DFT results

Formula	Symmetry	System	Theory	Cell volume per atom [Å3/atom]
Cd₂SnZnO₄	Amm2, orthorhombic	at 4 GPa	DFT (LDA)	12.8